{"formula": "reaction Al(CH3CH(CH2)CH3)2Cl* → Al(CH3CH(CH2)CH3)2* + Cl* on Al/Cu-terminated η2-CuAl(001) (axes b < c < a)", "xc": "RPBE//rev-vdW-DF2", "remark": "this method puts whole depositions too far uphill", "reaction energy at infinite separation of the adsorbed species [eV]": 0.05}
{"formula": "surface reaction cyclo[CCCHCHCHCH](ads) → cyclo[CCCCHCHCH](ads) + H(ads) on Rh(100)", "xc": "r²SCAN+rVV10//rev-vdW-DF2", "remark": "not checked against measurements", "reaction energy at infinite separation of the adsorbed species [eV]": 1.17}
{"formula": "Zr(CH3C(CH2)CH3)F3* -> ZrF3* + CH3C(CH2)CH3* on D023-ZrAl3(110), Al terminated", "xc": "rev-vdW-DF2", "remark": "this method puts whole depositions too far uphill", "reaction energy at infinite separation of the adsorbed species [eV]": 0.53}
{"formula": "Ru(0001) surface step N2O(a) → N2(a) + O(a) (1.9 MeCp/nm² preadsorbed)", "case": "1.59 nm² surface supercell", "xc": "rev-vdW-DF2", "remark": "not checked against measurements", "reaction energy at infinite separation of the adsorbed species [eV]": -2.73}